Calculated properties

r2SCAN gives the (0001) surface of BaCaCr2O8 (space group P-3m1) (ending in half a plane of Ba over O, from the bulk band edges) a VBM depth below vacuum of 6.02 eV.
r2SCAN predicts that a half-Heusler HfPdSn(111) slab (outermost layer Hf, subsurface Pd, from the bulk band edges) has a VBM depth below vacuum of 3.70 eV.
HSE06 predicts that the (110) surface of Mg2Ge3O8 (space group C2/m) (ending in O over O and Mg, from the bulk band edges) has a VBM depth below vacuum of 8.83 eV.
r2SCAN+rVV10 gives the (10-17) surface of Bi2SnTe4 (space group R-3m) (ending in Te over Bi2SnTe2, from the bulk band edges) a VBM depth below vacuum of 4.74 eV.
r2SCAN gives a Cu2CdSiSe2S2(100) slab (space group #5) (outermost layer a half layer of Cu, subsurface SeS, from the bulk band edges) a VBM depth below vacuum of 4.89 eV.
r2SCAN gives the (101) surface of MgGeP2 (space group I-42d) (ending in half a plane of P over Mg, from the bulk band edges) a VBM depth below vacuum of 4.91 eV.
r2SCAN predicts that the (001) surface of NaAlH4 (space group I41/a) (ending in 2 H over NaAl, from the bulk band edges) has a VBM depth below vacuum of 6.76 eV.
HSE06 predicts that the (001) facet of strontium copper platinum oxide (Sr3CuPtO6) (space group #15) (outermost layer Sr, subsurface O, from the bulk band edges) has a VBM depth below vacuum of 4.44 eV.
r2SCAN+U gives the (2-1-14) facet of manganese indium gallium fluoride (MnInGaF6) (space group #149) (outermost layer 2 F (out of MnInGaF4), subsurface F, MnInGaF2 (out of MnInGaF4) and F, from the bulk band edges) a VBM depth below vacuum of 6.44 eV.
r2SCAN+rVV10 gives an InSiTe(0001) slab (space group #166) (outermost layer Te, subsurface In, from the bulk band edges) a VBM depth below vacuum of 4.85 eV.
HSE06 predicts that a cristobalite-like germanium diselenide(101) slab (space group #122) (outermost layer a half layer of Se, subsurface Se and Ge, from the bulk band edges) has a VBM depth below vacuum of 6.29 eV.
HSE06 gives an inverse spinel magnesium ferrite(110) slab (space group #74) (outermost layer a half layer of Fe, subsurface MgFeO4, from the bulk band edges) a VBM depth below vacuum of 6.24 eV.